We ran DD-r²SCAN + one-dimensional multiphonon theory with HSE06 coupling on nickel replacing silicon (Ni_Si) in zinc-blende carborundum (net spin 2 μB at charge 0 and 3 μB at charge -1) (remark: from an extrapolated curve; other routes probably dominate; such values missed their lab check badly, and real capture can be far faster) and found that its hole capture cross section by direct multiphonon emission at 300 K for the defect in charge state -1 is 3.7e-17 cm². When an interstitial carbon atom neighboring zinc at a substitutional site (C_i–Zn_Si) in diamond cubic elemental silicon (Fd-3m) (charge -1, spin 1/2, about C2v symmetry, nucleus: Si with 1 C at 1.80 Å and 3 Si at 2.33 to 2.46 Å, 1.8 Å from the atom with the most spin, mean of 2 alike) is calculated with DD-PBE0 on HSE06 geometries (remark: a lower, rearranged state exists), the integrated spin magnetization in the atom's Voronoi volume is 0.014 electrons. When P on Hf's site in monoclinic HfO2 (P21/c) (charge 0, spin 1/2, about C1 symmetry, nucleus: O with 3 Hf at 2.08 to 2.14 Å, 2.8 Å from the atom with the most spin) is calculated with PBEsol on HSE06 geometries (remark: this charge is never the stable one), the Fermi contact hyperfine coupling a_iso of ¹⁷O is -22.7 MHz, the electron–nuclear dipolar coupling constant T for ¹⁷O (A∥ = A_iso + 2T) is -7.65 MHz, the ¹⁷O quadrupolar coupling constant C_Q is 0.55 MHz and the integrated spin magnetization in the atom's Voronoi volume is 0.056 electrons. When the gas-phase dissociation H2CN → HCN + H (parent molecule: methaniminyl radical) is calculated with B2GP-PLYP-D3(BJ)//ωB97X-D3(BJ) (remark: not checked against measurements), the 0 K bond dissociation energy is 1.01 eV. We ran r²SCAN+rVV10 on an N atom (in C7H14HfN3; bonded to 2 H, N and Hf; donating an H bond to N) of the adsorbed product of the step N-Hf(C5H5)(NMe2)2* + N2H4 → N-Hf(C5H5)(NMe2)(NHNH2)* + HNMe2 (earlier: HfCp(NMe2)3 binds at N-H and loses NMe2 as HNMe2) on β-Si3N4(0001) surface with 6.0 NH2 and 6.0 NH groups per nm² (coverage 0.67 per nm²) (remark: the product may have lower forms) and found that its N–H bond length is 1.02 Å, its r(N-N) is 1.43 Å, its N–Hf bond length is 2.27 Å, its H···N distance of the donated hydrogen bond is 2.19 Å and its Δz above the uppermost heavy atom of the adsorbate-free surface is 1.9 Å. When Cl on O's site in a stack of orthorhombic Hf0.5Zr0.5O2 between TiN(111) electrodes with 5.6 more O per nm² (1.6 Å from the electrode's outer plane at interface 2, at a site bonded to 3 Ti + 1 Zr, 6.3×10¹³ per cm²) is calculated with LAK (remark: one site in one model; the oxide holds a little charge at the Fermi level; only its sign was checked against measurements), the electron injection barrier shift (positive = EWF increase) is -0.10 eV. When BuOH adsorbed on Mo(110), with half a layer of O in threefold hollows (2×1) (coverage 0.89 per nm², intact) is calculated with r²SCAN+rVV10, the shortest adsorbate–surface O–Mo distance is 2.36 Å, the largest Δr(C–O) upon adsorption is 0.050 Å, the largest Δr(O–H) upon adsorption is 0.012 Å and the largest Δr(C–H) upon adsorption is -0.011 Å. We ran optB88-vdW//r²SCAN+rVV10 on the reaction Ru(EtCp)2 → Ru(EtCp)* + EtCp* (Ru(EtCp)2 = bis(ethylcyclopentadienyl)ruthenium) on model native oxide of W: a-WO3, 4.1 OH nm⁻² (1.46 nm² cell) (remark: r2SCAN+rVV10 missed its lab check on barriers; a higher saddle may lie on the way; one patch of a glass that a learned potential made; the saddle covers only part of the step) and found that its barrier height measured from the adsorbed state is 2.56 eV and its E_TS relative to the separated reactants is 1.22 eV. When an Al atom (bonded to 5 O at 1.80 to 2.06 Å and 1 N at 2.06 Å; 2.1 Å into the amorphous Al2O3 from the electrode's outer plane) in a stack of amorphous Al2O3 between TiN(001) electrodes is calculated with r²SCAN ΔSCF (remark: atoms' shifts narrowly missed their lab check; one small model of the interface; the stack has a lower, rebuilt form; the oxide's binding energies are probably too high), the Al 2p core-level binding energy referenced to E_F and calibrated against one experimental peak is 75.14 eV. When Si2H6 adsorbed on Sc/Si-terminated ScSi(010) (axes c < a < b) is calculated with optB88-vdW//rev-vdW-DF2 (remark: the same calculation in rev-vdW-DF2 missed its lab check), the E_ads (negative if bound) is -1.88 eV and the formation energy w.r.t. SiH4(g) + H2(g) is -1.75 eV. When the reaction HF(g) → F(surface) + 1/2 H2(g) on bare Al(100) following fluorine adsorption, 25.1 × 10¹⁴ cm⁻² F added (1.27 nm² cell) is calculated with r²SCAN+rVV10 (remark: this method missed its lab check; a rebuilt layer, which a real surface needn't reach), the cumulative average reaction energy up to this coverage, starting from zero is -2.20 eV. We ran HSE06 on r²SCAN geometries on an O atom (bonded to 2 In and 1 Zn at 1.91 to 2.09 Å) in low-density non-crystalline InGaZnO4 (mass density 5.24 g/cm³) (defect-free, quenched sample 5) (remark: such values missed their lab check; a learned potential made the glass) and found that its ¹⁷O NMR quadrupolar coupling parameter C_Q is 3.37 MHz. We ran r2SCAN meta-GGA on yttrium- and gallium-doped Pca2_1 ZrO2 with the two dopants on 6.25% and 6.25% of the cation sites respectively and 3.12% of the O sites vacant for charge compensation (stress-free, one quasi-random Zr28Y2Ga2O62 cell, single domain, axis 1 the long one and 3 along the polarization as counted from fluorite) (remark: not checked against measurements; the polar phase is strongly distorted) and found that its elastic stiffness constant C11 is 302 GPa, its elastic stiffness constant C22 is 379 GPa, its elastic stiffness constant C33 is 374 GPa, its elastic stiffness constant C23 is 127 GPa, its elastic stiffness constant C13 is 103 GPa and its elastic stiffness constant C12 is 126 GPa. We ran optB88-vdW//r²SCAN+rVV10 on the reaction Ru(tmm)(CO)3 → Ru(tmm)(CO)2* + CO (Ru(tmm)(CO)3 = tricarbonyl(trimethylenemethane)ruthenium) on amorphous SiO2 surface with an OH density of 4.1 nm⁻² (1.45 nm² cell) (remark: not checked against measurements; one patch of a glass that a learned potential made; the slab has a lower form) and found that its reaction energy with the products still adsorbed, referenced to the separated reactants is 0.57 eV, its reaction energy from the separated reactants to the separated products is 0.67 eV and its product desorption energy is 0.10 eV. When the [1-10]-tilt symmetric (116) grain boundary in WSi2 (C11b structure) is calculated with LAK + Landauer transport (remark: the same calculation in r2SCAN missed its lab check on pure metals' clean boundaries; sensitive to the cell, as the crystal has few channels), the specific resistance (resistance × area) is 3.39 fΩ m², the mean reflection coefficient for electrons is 32.9 % and the area-normalised Landauer conductance, G/A is 0.09718 ×10¹⁵ S/m². When solid C3H12BN (SMILES [BH3-][N+](C)(C)C) (molecular crystal, space group R3m, 1 formula unit per primitive cell) is calculated with rev-vdW-DF2 (remark: this method missed its lab check on differences between like compounds; this functional's sublimation energies depend on the pseudopotentials), the sublimation energy excluding zero-point and thermal contributions is 74.3 kJ mol⁻¹, the heat of sublimation at 298 K is 68.6 kJ mol⁻¹, the ΔE (crystal → unrelaxed gas-phase molecules) is 75.3 kJ mol⁻¹ and the single-molecule energy change on optimisation in vacuo from the solid-state geometry is -1.0 kJ mol⁻¹. When rock salt Al0.75Sc0.25N with Be on 18.8% of the cation sites and compensating vacancies on 6.25% of the N sites (stress-free, one quasi-random Al27Sc12Be9N45 cell) is calculated with HSE06 on r²SCAN+rVV10 geometries (remark: the same calculation in r2SCAN+rVV10 missed its lab check), the ΔE vs. wurtzite (B4) is 123.1 meV per formula unit. We ran r²SCAN+rVV10 on polar orthorhombic (Pca21) HfO2 with Sc on 6.25% of the cation sites and compensating vacancies on 1.56% of the O sites ((111) film at -3% biaxial strain, one quasi-random Hf30Sc2O63 cell) (remark: not checked against measurements) and found that its ⟨ε^S⟩, static relative permittivity is 19.7, its ε_⊥ (static, normal to the film plane, fixed strain) is 21.1, its orientationally averaged ε_∞ is 4.72, its static dielectric constant for E ∥ a (long axis), clamped cell is 17.4, its clamped static relative permittivity along b is 20.3 and its static relative permittivity ε_r along the polar c-axis at constant strain is 21.4. We ran harmonic transition-state theory on rev-vdW-DF2 on the reaction NbCp2* + H* → Nb(Cp)* + CpH* on Si-terminated NbSi2(10-12) (remark: this method missed its lab check on barriers; a lower path, on which other bonds change too, may exist; the barrier may be far too high, as the path may not begin at the reactant's lowest pose; only an estimate, as no saddle converged) and found that its log10(k_f/s⁻¹) at 200 °C, per site at unit coverages is -2.8, its log10(k_f/s⁻¹) at 300 °C, per site at unit coverages is 0.0, its log10(k_f/s⁻¹) at 400 °C, per site at unit coverages is 2.0 and its log10 of the site-normalized backward rate constant in s⁻¹ at unit coverages, 300 °C is -8.9. When Σ3 [1-10]((441)/(225)) asymmetric tilt GB of fcc Ag is calculated with RPBE (remark: the same calculation in r2SCAN missed its lab check; sensitive to the k-points), the E_GB is 0.170 J/m². When the reaction Ru(CH2CHCH2)2(cod)(g) + 39/2 O2(g) → Ru(s) + 14 CO2(g) + 11 H2O(g) (cod: 1,5-cyclooctadiene) is calculated with CCSD(T) with measured sublimation enthalpies, the heat of reaction at 298 K (ΔH) is -87.45 eV. We ran DFT-LDA on Er-doped wurtzite GaN with Er on 50% of cation sites (stress-free, one quasi-random Ga24Er24N48 cell) (remark: not checked against measurements) and found that its a-axis length is 3.486 Å and its cell parameter c is 5.173 Å. When an O atom (neighbours Ga at 1.85 Å (which has 4 O), Ga at 1.88 Å (3 O), Zn at 2.18 Å (5 O); 2.71 Å from the defect) at an O vacancy (charge 0; the missing O was bonded to 3 Ga; nearest metals Ga at 1.5 Å, Ga at 1.9 Å, Ga at 2.5 Å, Ga at 3.1 Å and Ga at 3.5 Å) in amorphous Ga-Zn-O with Ga:Zn = 5:1 is calculated with r2SCAN meta-GGA (remark: such values missed their lab check; a learned potential made the glass; the sign means little, as η is near 1), the ¹⁷O NMR quadrupolar coupling parameter C_Q is 3.71 MHz and the asymmetry η_Q of the quadrupole coupling tensor is 0.96. When Al-Ta co-doped m-ZrO2 (P21/c), 3.12 cat% Al and 3.12 cat% Ta (stress-free, one quasi-random Zr30AlTaO64 cell) is calculated with r²SCAN+rVV10, the mass density is 5.922 g/cm3 and the effective infrared-active mode frequency is 347 cm-1.